Calculated properties

the reaction Al(iPr-amd)Cl* → Al(iPr-amd)* + Cl* on Al/Cu-terminated η2-CuAl(001) (axes b < c < a) (iPr-amd: N,N'-diisopropylacetamidinate) was studied in RPBE//rev-vdW-DF2, where its activation barrier relative to the adsorbed reactant equals 0.58 eV.

the reaction Ir(MeCp)(chd)* → Ir(cyclo[C(CH2)CHCHCHCH])(chd)* + H* on Ir(100) (chd: 1,3-cyclohexadiene) was studied in rev-vdW-DF2 (remark: this method missed its lab check; an adsorbate's ring lies on the surface, and has nearly left its metal), where its activation barrier relative to the adsorbed reactant equals 0.78 eV.

Within r²SCAN+rVV10, a regular Si–O bond near the SiO₂/Al₀.₂₅Ga₀.₇₅N interface on the polar faces (1.4 Å into the amorphous SiO2 from interface 2, the N face, (000-1), of Al0.25Ga0.75N against SiO2, total charge 0, reaction: Si-O + H2 → Si-H + H-O) (remark: one path at one site in one model; the bonds that change differ from those named; not checked against measurements) is found to have a ΔE_TS vs. neutral site + H₂(g) of 2.85 eV.

Rh_{Ti} in tetragonal O₃PbTi (P4mm, #99) was studied in G0W0 from r²SCAN + r²SCAN relaxation energies (remark: less sure for a partly filled d or f shell; a charge may not be stable; a lower state may be missing; the host's gap is unsure; not converged with the cell's size; not checked against measurements), where its (3-/2-) level relative to the valence band maximum equals 3.19 eV.